With r²SCAN, we obtain for GdBiO4 (P21/c, monoclinic) a net magnetization of 0.0 μ_B/atom.

Calculations on Cr5Rh6Ir (Immm, orthorhombic) with r²SCAN yield a net magnetization of 0.0 μ_B/atom.

With r²SCAN, we obtain for K3U2HfS6 (C2/m, monoclinic) a net magnetization of 0.0 μ_B/atom.

With r²SCAN+U, we obtain for Li4Cr3VO8 (P2/m, monoclinic) a net magnetization of 0.0 μ_B/atom.

Calculations on Rb4RhO4 (I4/m) with r²SCAN yield a net magnetization of 0.0 μ_B/atom.

Calculations on Sc7Pt2Te2 (Imm2, orthorhombic) with r²SCAN yield a net magnetization of 0.1 μ_B/atom.

With r²SCAN, we obtain for KGdW2O8 (C2/c) a net magnetization of 0.0 μ_B/atom.

With r²SCAN, we obtain for BiMgRh2O6 (R3, rhombohedral) a net magnetization of 0.1 μ_B/atom.

With r²SCAN, we obtain for Sc3ZnC (R-3c, rhombohedral) a net magnetization of 0.0 μ_B/atom.

Calculations on K3Mn2Br2Cl5 (I4/mmm, tetragonal) with r²SCAN+U+rVV10 yield a net magnetization of 0.0 μ_B/atom.

With r²SCAN, we obtain for K3FeO2 (P41212, tetragonal) a net magnetization of 0.0 μ_B/atom.

With r²SCAN+U, we obtain for NiTi2O2(PO4)2 (P21/c, monoclinic) a net magnetization of 0.1 μ_B/atom.

Calculations on CuN4H12I4 (C2/m, monoclinic) with r²SCAN+rVV10 yield a net magnetization of 0.0 μ_B/atom.

Calculations on PbFeZr(PO4)3 (R3c, rhombohedral) with r²SCAN+U yield a net magnetization of 0.0 μ_B/atom.

With r²SCAN, we obtain for Ti2V4As3N3 (C2/c, monoclinic) a net magnetization of 0.0 μ_B/atom.

Calculations on EuTc(PO4)2 (C2/m, monoclinic) with r²SCAN yield a net magnetization of 0.3 μ_B/atom.